With r2SCAN+U, we obtain for RbPuGe2Cl8 (P-1) a net magnetic moment of 0.4 μB per atom.

Calculations on Y3Ir8B6 (Fmmm) with r2SCAN yield a mean interband ε2 from 800 to 2500 nm of 23.

Calculations on Rb2CdCl4 (I4/mmm) with r2SCAN+rVV10 yield a mean Bader charge (Rb) of 0.88 e, a mean Bader charge (Cd) of 1.22 e and a mean Bader charge (Cl) of -0.74 e.

With r2SCAN, we obtain for Ti5RuIr4 (P4/mmm) a mean Bader basin volume (Ti) of 8.9 Å³, a mean Bader basin volume (Ru) of 19.8 Å³ and a mean Bader basin volume (Ir) of 20.9 Å³.

With r2SCAN+U, we obtain for LuTiO3 (Pnma) a site moments (Ti) of 0.68 μB.

With r2SCAN+rVV10, we obtain for Fe-57 Mossbauer data on C16H11FeNO5S2 (P-1) an isomer shift against α-iron (Fe) of -0.24 mm/s, a quadrupole splitting (Fe) of 1.12 mm/s, a field gradient Vzz (Fe) of 6.35 ×10²¹ V/m² and a field gradient's asymmetry (Fe) of 0.62.

With r2SCAN+rVV10, we obtain for Ba6AuSe2I3 (C2/m) a mean Bader charge (Ba) of 1.30 e, a mean Bader charge (Au) of -2.03 e, a mean Bader charge (Se) of -1.52 e and a mean Bader charge (I) of -0.90 e.

With r2SCAN with spin–orbit coupling, we obtain for BaSr2CaSb2O (I4mm) a valence spin splitting of 0.00 meV and a conduction spin splitting of 0.00 meV.

With r2SCAN, we obtain for Ni10SnP3 (P-3m1) an interband ε2 (0.5 eV) of 88, an interband ε2 (0.75 eV) of 66, an interband ε2 (1 eV) of 45, an interband ε2 (1.25 eV) of 32, an interband ε2 (1.5 eV) of 26 and an interband ε2 (2 eV) of 17.

Calculations on VCr2Ir5 (Immm) with r2SCAN yield a magnetisation of 0.079 T and a spin polarisation at Fermi level of -26 %.

With r2SCAN+U, we obtain for MgTi8O16 (P1) a formation energy of -3.2 eV per atom.

With r2SCAN, we obtain for Ta4C3 (C2/m) a bulk modulus of 292 GPa.

Calculations on BaMn2C2 (I4/mmm) with r2SCAN yield a states at the Fermi level of 0.22 per eV per atom.

With r2SCAN+rVV10 shifted to the HSE06 gap, we obtain for PNH2F2 (P21/c) an onset of direct absorption at 1 per μm of 5.84 eV, a calculated onset above band gap of 0.06 eV, an onset of direct absorption at 10 per μm of 5.92 eV, a direct absorption at 589 nm of 0.00 per μm and an efficiency of an ideal solar cell 0.5 μm thick by direct absorption of 0.0 %.

Calculations on Sc(SO4)(OH) (C2/c) with r2SCAN shifted to the HSE06 gap yield a refractive index at long wavelengths of 1.65, an electronic permittivity of 2.73, a refractive index at 589 nm of 1.67, a birefringence at long wavelengths of 0.046, a birefringence at 589 nm of 0.050 and a Abbe number of 57.

Calculations on BaTeS2 (Imm2) with r2SCAN+rVV10 yield a hole mass (along a) of 0.37 m_e, a hole mass (along b) of 0.65 m_e and a hole mass (along c) of 1.8 m_e.